compound, space group, case, functional, remark, result
"Si0.5Ge0.5(100)-(2×1), with one H on each dimer atom", -, "C atom (in C2H2; bonded to H and C, and to Si of the surface) of reacted C2H2 (inserted into a surface Ge-Si bond), coverage 0.82 per nm²", r²SCAN on r²SCAN+rVV10 geometries, "one random arrangement of the alloy; other products may be lower; less sure, as electrons probably drifted into a level that the hole pulls down", "atoms-in-molecules (AIM) charge on C with the core vacancy present and its charge counted -1.48 e; screening electrons gained by the adsorbate with the core hole (Bader count, which overstates charge transfer) 0.56"
clean (0001) surface of hexagonal La2O3, -, "C atom (in C5H7O2; bonded to 3 H and C; one of 2 alike) of reacted acetylacetone (enol) (split into C5H7O2 (on La) and H (on O)), coverage 0.83 × 10¹⁴ cm⁻²", r²SCAN on r²SCAN+rVV10 geometries, "other products may be lower; a little less sure, as it converged slowly", "atoms-in-molecules (AIM) charge on C with the core vacancy present and its charge counted -1.11 e; screening electrons gained by the adsorbate with the core hole (Bader count, which overstates charge transfer) 0.13"
4H-SiC, P63mc, "Ir at an interstitial site, 4H polytype, charge -1, atom: C with 3 Si at 1.76 to 1.88 Å and 1 Ir at 2.08 Å, 2.1 Å from the defect", r²SCAN, -, ground-state q_Bader(C) -2.35 e; Δq_Bader(C) relative to the pristine bulk 0.38 e
hydroxylated alpha-phase Al2O3 (0001) with 15.3 × 10¹⁴ bridging OH groups per cm², -, "C atom (in a molecule with no bond to the surface; bonded to 2 H and 2 C; one of 2 alike) of intact adsorbed (benzene)(1,3-cyclohexadiene)ruthenium, coverage 0.73 × 10¹⁴ cm⁻²", r²SCAN on r²SCAN+rVV10 geometries, -, "Bader atomic charge q(C) in the electronic ground state 0.07 e; atoms-in-molecules (AIM) charge on C with the core vacancy present and its charge counted -1.06 e; screening electrons gained by the adsorbate with the core hole (Bader count, which overstates charge transfer) 0.05"
hydroxylated (001) surface of anatase TiO2 with 4.7 terminal OH groups per nm², -, "C atom (bonded to 3 H and Ga; one of 3 alike) of intact adsorbed GaMe3, coverage 0.78 × 10¹⁴ cm⁻²", r²SCAN on r²SCAN+rVV10 geometries, the real surface's full reconstruction is left out, "Bader atomic charge q(C) in the electronic ground state -0.45 e; atoms-in-molecules (AIM) charge on C with the core vacancy present and its charge counted -1.19 e; screening electrons gained by the adsorbate with the core hole (Bader count, which overstates charge transfer) 0.09; spread of initial-state C 1s binding-energy shifts over like sites (maximum minus minimum) 0.09 eV"
Hf, P63/mmc, "vacancy-trapped carbon, carbon with 6 Hf in its first coordination shell", r²SCAN, -, partial charge on carbon from Bader analysis -2.22 e; volume of the C atom's Bader basin 13.0 Å³
bare m-ZrO2(-111) surface, -, "C atom (bonded to O, and to Zr of the surface) of intact adsorbed CO, coverage 0.75 × 10¹⁴ cm⁻²", r²SCAN on r²SCAN+rVV10 geometries, -, Bader atomic charge q(C) in the electronic ground state 1.11 e
"O-covered Ir(111) (0.25 ML, fcc sites, 2×2)", -, "C atom (in C4CrO4; bonded to O and Cr; one of 3 alike) of reacted Cr(CO)6 (split into C4CrO4 (on Ir), CO2 (with O from the slab, with no bond to the surface) and CO (on Ir)), coverage 0.98 × 10¹⁴ cm⁻²", r²SCAN on r²SCAN+rVV10 geometries, other products may be lower, "Bader atomic charge q(C) in the electronic ground state 0.93 e; atoms-in-molecules (AIM) charge on C with the core vacancy present and its charge counted 0.30 e; screening electrons gained by the adsorbate with the core hole (Bader count, which overstates charge transfer) 0.86; spread of initial-state C 1s binding-energy shifts over like sites (maximum minus minimum) 0.27 eV"
hydroxylated bixbyite Y2O3(111) surface with 3.1 bridging OH groups per nm², -, "C atom (in C2H3O2; bonded to 2 O and C) of reacted acetic acid (split into C2H3O2 (on Y) and H (on O)), coverage 0.52 × 10¹⁴ cm⁻²", r²SCAN on r²SCAN+rVV10 geometries, "other products may be lower; less sure, as electrons probably drifted into a level that the hole pulls down", "atoms-in-molecules (AIM) charge on C with the core vacancy present and its charge counted 0.43 e; screening electrons gained by the adsorbate with the core hole (Bader count, which overstates charge transfer) 0.33"
fluorinated (-111) surface of monoclinic HfO2 with 18.3 F atoms per nm², -, "C atom (bonded to 3 H and C) of intact adsorbed AlMe2(OiPr), coverage 0.76 × 10¹⁴ cm⁻²", r²SCAN on r²SCAN+rVV10 geometries, "the surface is metastable, as it has a lower form; a bond of the surface opens", "Bader atomic charge q(C) in the electronic ground state 0.04 e; atoms-in-molecules (AIM) charge on C with the core vacancy present and its charge counted -1.11 e; screening electrons gained by the adsorbate with the core hole (Bader count, which overstates charge transfer) 0.11"
"clean NiSi(010) (Pnma setting, b the shortest axis)", -, "C atom (bonded to 3 H and N; one of 8 alike) of intact adsorbed Hf(NMe2)4, coverage 0.44 × 10¹⁴ cm⁻²", r²SCAN on r²SCAN+rVV10 geometries, "the thin slab distorts; the surface is metastable, as it has a lower form; partly dissociated, with a bond stretched by over 18%", Bader atomic charge q(C) in the electronic ground state 0.35 e; spread of initial-state C 1s binding-energy shifts over like sites (maximum minus minimum) 0.53 eV
clean Ge(100)-p(2×2) with buckled dimers, -, "C atom (bonded to 3 H and S) of intact adsorbed MeSH, coverage 0.78 × 10¹⁴ cm⁻²", r²SCAN on r²SCAN+rVV10 geometries, "less sure, as electrons probably drifted into a level that the hole pulls down", "atoms-in-molecules (AIM) charge on C with the core vacancy present and its charge counted -1.10 e; screening electrons gained by the adsorbate with the core hole (Bader count, which overstates charge transfer) 0.34"
bare (110) face of GaAs, -, "C atom (bonded to 3 H and Al, and to Ga of the surface) of intact adsorbed AlMe3, coverage 0.74 × 10¹⁴ cm⁻²", r²SCAN on r²SCAN+rVV10 geometries, -, "Bader atomic charge q(C) in the electronic ground state -0.61 e; atoms-in-molecules (AIM) charge on C with the core vacancy present and its charge counted -1.37 e; screening electrons gained by the adsorbate with the core hole (Bader count, which overstates charge transfer) 0.37"
(101) surface of α-cristobalite SiO2 with a single-silanol density of 4.9 nm⁻², -, "C atom (in a molecule with no bond to the surface; bonded to 3 H and C; one of 3 alike) of intact adsorbed tBuNHNH2, coverage 0.61 × 10¹⁴ cm⁻²", r²SCAN on r²SCAN+rVV10 geometries, -, "Bader atomic charge q(C) in the electronic ground state -0.01 e; atoms-in-molecules (AIM) charge on C with the core vacancy present and its charge counted -1.10 e; screening electrons gained by the adsorbate with the core hole (Bader count, which overstates charge transfer) 0.05; spread of initial-state C 1s binding-energy shifts over like sites (maximum minus minimum) 0.34 eV"
bare (10-10) face of AlN, -, "C atom (bonded to H and 2 C; C-C 1.39 to 1.40 Å) of adsorbed HfCp(NMe2)3 (with a ligand detached from its metal), coverage 0.59 × 10¹⁴ cm⁻²", r²SCAN on r²SCAN+rVV10 geometries, "partly dissociated, with a bond stretched by over 18%; at best metastable, as a reacted form is lower", "Bader atomic charge q(C) in the electronic ground state 0.04 e; atoms-in-molecules (AIM) charge on C with the core vacancy present and its charge counted -1.22 e; screening electrons gained by the adsorbate with the core hole (Bader count, which overstates charge transfer) 0.19"
bare Co(0001), -, "C atom (bonded to 3 H and S) of intact adsorbed MeSO3H, coverage 1.19 per nm²", r²SCAN on r²SCAN+rVV10 geometries, "at best metastable, as a reacted form is lower", "Bader atomic charge q(C) in the electronic ground state -0.22 e; atoms-in-molecules (AIM) charge on C with the core vacancy present and its charge counted -1.20 e; screening electrons gained by the adsorbate with the core hole (Bader count, which overstates charge transfer) 0.35"
bare (111) face of Cu2O, -, "C atom (bonded to 3 H and N; one of 6 alike) of intact adsorbed HfCp(NMe2)3, coverage 0.81 × 10¹⁴ cm⁻²", r²SCAN on r²SCAN+rVV10 geometries, "another termination may be more stable; the surface is metastable, as it has a lower form; partly dissociated, with a bond stretched by over 18%", "Bader atomic charge q(C) in the electronic ground state 0.30 e; atoms-in-molecules (AIM) charge on C with the core vacancy present and its charge counted -0.81 e; screening electrons gained by the adsorbate with the core hole (Bader count, which overstates charge transfer) 0.19; spread of initial-state C 1s binding-energy shifts over like sites (maximum minus minimum) 0.33 eV"
bare RuAl(110), -, "C atom (bonded to H and 2 C; one of 4 alike) of intact adsorbed MgCp2, coverage 1.00 per nm²", r²SCAN on r²SCAN+rVV10 geometries, "partly dissociated, with a bond stretched by over 18%; at best metastable, as a reacted form is lower", Bader atomic charge q(C) in the electronic ground state -0.10 e
clean Pt(111), -, "C atom (in C5MoO5; bonded to O and Mo, and to Pt of the surface; one of 3 alike) of reacted Mo(CO)6 (split into C5MoO5 (on Pt) and CO (on Pt)), coverage 0.94 × 10¹⁴ cm⁻²", r²SCAN on r²SCAN+rVV10 geometries, other products may be lower, "Bader atomic charge q(C) in the electronic ground state 0.82 e; atoms-in-molecules (AIM) charge on C with the core vacancy present and its charge counted 0.16 e; screening electrons gained by the adsorbate with the core hole (Bader count, which overstates charge transfer) 0.95"
"Si3N4(0001) (β phase, NH2: 6.0 nm⁻², NH: 6.0 nm⁻²)", -, "C atom (in C5CrO5; bonded to O and Cr; one of 5 alike) of the adsorbed product of the step Cr(CO)6 → Cr(CO)5* + CO, coverage 0.67 × 10¹⁴ cm⁻²", r²SCAN on r²SCAN+rVV10 geometries, "the product may have lower forms; less sure, as electrons probably drifted into a level that the hole pulls down", "atoms-in-molecules (AIM) charge on C with the core vacancy present and its charge counted 0.34 e; screening electrons gained by the adsorbate with the core hole (Bader count, which overstates charge transfer) 0.15"
clean Ru(0001), -, "C atom (bonded to O and Co; one of 2 alike) of intact adsorbed dicobalt hexacarbonyl tert-butylacetylene, coverage 0.63 × 10¹⁴ cm⁻²", r²SCAN on r²SCAN+rVV10 geometries, "partly dissociated, with a bond stretched by over 18%", "Bader atomic charge q(C) in the electronic ground state 1.02 e; atoms-in-molecules (AIM) charge on C with the core vacancy present and its charge counted 0.40 e; screening electrons gained by the adsorbate with the core hole (Bader count, which overstates charge transfer) 0.95"
bixbyite-phase In2O3 (111) surface after fluorination (3.4 × 10¹⁴ bridging F atoms/cm²), -, "C atom (in C5HF6O2; bonded to H and 2 C) of reacted hexafluoroacetylacetone (enol) (split into C5HF6O2 (on In) and H (on O)), coverage 0.56 × 10¹⁴ cm⁻²", r²SCAN on r²SCAN+rVV10 geometries, other products may be lower, "Bader atomic charge q(C) in the electronic ground state 0.18 e; atoms-in-molecules (AIM) charge on C with the core vacancy present and its charge counted -1.22 e; screening electrons gained by the adsorbate with the core hole (Bader count, which overstates charge transfer) 0.16"